DFT results

| Formula | Space group | System | Theory | Remark | Volume [Å³ per atom] |
|---|---|---|---|---|---|
| Li4MnVP3O12 | P1 | - | DFT (PBEsol) | - | 11.1 |
| FeRu2Sc3 | P4/mmm | at p = 12 GPa | MACE-MPA-0 (machine-learned potential) | - | 15.2 |
| Ca2N2S | C2/c | - | SevenNet-0 (machine-learned potential) | doubtful | 17.6 |
| Mn2Al2Si | P-3m1 | - | DFT (PBEsol) | - | 13.8 |